r²SCAN gives a GaZnAsS(11-20) slab (R3m, rhombohedral) (GaZnAsS-terminated, with GaZnAsS beneath) an isotropic surface stress f (tensile positive) of 0.4 N/m.
r²SCAN gives the (20-1) surface of CrNb2Se4 (C2/m) (ending in Se over Se and Nb) a work function of 4.7 eV.
r²SCAN predicts that a single aluminum impurity atom in IrBaP (P2_13, cubic) (remark: it replaces P) has a solution enthalpy at the solid solubility limit of 1.07 eV and a volume change ΔV of 9.7 Å³ per solute atom.
r²SCAN+rVV10 with HSE06 band edges predicts that a Te-on-Si antisite in CdAg2SiTe4 (I-42m, tetragonal) (at the allowed chemical potentials that minimize its formation energy) has an E_form (E_F at midgap) of 1.38 eV.
HSE gives a Ta-on-Ag antisite in Ta4Ag2O11 (R-3c, rhombohedral) a (+4/+3) CTL above the VBM of 3.40 eV, a (+4/+3) CTL below the CBM of 0.73 eV, a (+3/+2) CTL above the VBM of 4.07 eV and a (+3/+2) CTL below the CBM of 0.06 eV.
r²SCAN gives an ordered Cd0.5Zn0.5Se0.5S0.5(11-20) slab (R3m, rhombohedral) (CdZnSeS-terminated, with CdZnSeS beneath) a γ_surf of 0.3 J/m².
r²SCAN with HSE06 band edges predicts that substitutional Si on the B site in Ca3BN3 (P4/mmm, tetragonal) (at the allowed chemical potentials that minimize its formation energy) has a formation energy at the VBM for charge state -1 of 2.80 eV, a formation energy at the VBM for charge state -2 of 4.13 eV and a formation energy at the VBM for charge state -3 of 5.96 eV.
r²SCAN with HSE06 band edges predicts that In on S's site in CaIn2S4 (Cccm) (site 8l at 0.21 0.93 0) (remark: further charges may be stable) has a (+3/+1) CTL above the VBM of 1.19 eV, a (+3/+1) CTL below the CBM of 1.92 eV, a (+1/0) CTL above the VBM of 2.07 eV, a (+1/0) CTL below the CBM of 1.04 eV, a (0/−1) CTL above the VBM of 2.50 eV and a (0/−1) CTL below the CBM of 0.61 eV.
r²SCAN with HSE06 band edges gives substitutional N on the S site in FePS (P2_1/c, monoclinic) an unpaired electron number in the q = +1 state of 2, an unpaired electron number in the q = 0 state of 1 and an unpaired electron number in the q = -1 state of 0.00.
r²SCAN with HSE06 band edges gives interstitial Na in antifluorite Na2S (Fm-3m) (in the growth that favours it most) a formation energy at the VBM for charge state +1 of -2.31 eV and a formation energy at the VBM for charge state 0 of 1.11 eV.
r²SCAN with HSE06 band edges gives substitutional Al on the Zr site in SrZr4As6O24 (R-3, rhombohedral) (Wyckoff site 6c, atomic coordinates 0, 0, 0.15) (remark: further charges may be stable) a PL FWHM (300 K, electron capture, initial charge 0) of 0.84 eV.
r²SCAN gives a complex of substitutional Te on the P site and substitutional N on the P site in 3C-gallium phosphide a lowest obtained energy ΔE_min at 5.45 Å defect spacing and charge +1, measured from the closest-pair configuration of 0.04 eV.
r²SCAN predicts that a MnMoNb6(100) slab (I4/mmm, tetragonal) (MnMoNb6-terminated, with MnMoNb6 beneath) has an outward relaxation of surface Nb atoms relative to the slab center of -0.04 Å, an outward relaxation of surface Mo atoms relative to the slab center of -0.19 Å and an outward relaxation of surface Mn atoms relative to the slab center of -0.06 Å.
r²SCAN+rVV10 gives a NbTl3Se4(100) slab (I-43m, cubic) (terminated by 2 Se, with Tl3Nb beneath) an outward relaxation of surface Se atoms relative to the slab center of -0.06 Å.
r²SCAN predicts that a NiFeP(0001) slab (P-62m, hexagonal) (Fe3P-terminated, with Ni3P2 beneath) has a work function of 4.3 eV.
r²SCAN predicts that a CaNaAsO4(010) slab (Pnma, orthorhombic) (terminated by half a plane of Na, with O beneath) has a γ_surf of 0.7 J/m².
r²SCAN predicts that Cr3Sr2As2O2 (I4/mmm, tetragonal) has an atomic volume of 17 A^3/atom.
r²SCAN with HSE06 band edges gives a C-site vacancy in 4H-silicon carbide (on the 2a site, fractional coordinates 0, 0, 0.19) an unpaired electron number in the q = +2 state of 0.00, an unpaired electron number in the q = +1 state of 1, an unpaired electron number in the q = 0 state of 0.00, an unpaired electron number in the q = -1 state of 1 and an unpaired electron number in the q = -2 state of 0.00.
r²SCAN with HSE06 band edges predicts that La on Sr's site in SrMg3SiN4 (I41/a) (remark: further charges may be stable) has an unpaired electron number in the q = +1 state of 0.00 and an unpaired electron number in the q = 0 state of 1.
r²SCAN predicts that a neutral Sr-site vacancy in FeCuSr2O3S (P4/nmm, tetragonal) (Sr-rich growth conditions, 2c site at fractional coordinates (0.25, 0.25, 0.41)) has a formation energy without structural relaxation of 6.53 eV and a total moment difference (final − initial) of 0.0 Bohr magnetons.
HSE gives a low clinoenstatite magnesium metasilicate(100) slab (terminated by half a plane of Mg, with O beneath, from the bulk band edges) an electron affinity χ of 0.0 eV.
r²SCAN+rVV10 with HSE06 band edges predicts that a Be interstitial in BeZnTe2 (Pmn2_1, orthorhombic) has an unpaired electron number in the q = +2 state of 0.00, an unpaired electron number in the q = +1 state of 1, an unpaired electron number in the q = 0 state of 0.00, an unpaired electron number in the q = -1 state of 1 and an unpaired electron number in the q = -2 state of 0.00.
r²SCAN predicts that the (100) surface of Gd2S3-type Y2O3 (Pnma) (ending in O over 2 O) has an outward relaxation of surface O atoms relative to the slab center of -0.30 Å.
r²SCAN with HSE06 band edges gives a Cu-on-Y antisite in CuYSe2 (C2/m, monoclinic) (remark: further charges may be stable) a (−1/−2) CTL above the VBM of 0.69 eV and a (−1/−2) CTL below the CBM of 1.28 eV.
DD-RSH-CAM gives substitutional P on the Si site in delta-strontium metasilicate (2i site at (0.27, 0.77, 0.98)) a (+1/−1) CTL above the VBM of 6.84 eV and a (+1/−1) CTL below the CBM of 1.71 eV.
r²SCAN predicts that an InPt2Sc2(201) slab (P4/mbm, tetragonal) (Pt-terminated, with Sc beneath) has an outward relaxation of surface Pt atoms relative to the slab center of -0.26 Å.
r²SCAN predicts that the (10-1) surface of Ba2Pd(AsO4)2 (C2/m) (ending in O over O) has a calculated electronic band gap of the surface of 1.23 eV.
r²SCAN predicts that a Sn2RuLa5(110) slab (Pbam, orthorhombic) (terminated by half a plane of La, with Sn beneath) has an isotropic surface stress f (tensile positive) of 0.7 N/m.
r²SCAN with HSE06 band edges gives a H interstitial in Ca3Na2Si6O16 (P-1, triclinic) (at the allowed chemical potentials that minimize its formation energy) a formation energy at the VBM for charge state +1 of -1.59 eV, a formation energy at the VBM for charge state 0 of 3.02 eV and a formation energy at the VBM for charge state -1 of 6.00 eV.
r²SCAN+rVV10 predicts that the (-111) surface of PtB2S4O16 (P-1) (ending in O over BO, from the bulk band edges) has an electron affinity χ of 4.5 eV.
r²SCAN+rVV10 with HSE06 band edges predicts that As on S's site in PtP2S6 (C2) (site 4c at 0.24 0.16 0.24) has a zero-phonon energy for electron capture at a centre of charge +1 of 1.40 eV, a d_FC (electron capture, initial charge state +1) of 0.68 eV, a mean phonon energy E_ph for capture of an electron by the +1 charge state of 15 meV, a lower-bound Huang-Rhys factor for capture of an electron by the defect with charge +1 of 44.6, a classical electron capture barrier ΔE_b (initial charge +1) of 0.19 eV and a peak emission energy E_em for electron capture at charge +1 (if radiative) of 0.72 eV.
r²SCAN+U gives a random alloy of Ni0.375Mg0.625O (Fm-3m) an atomic volume of 9 A^3/atom.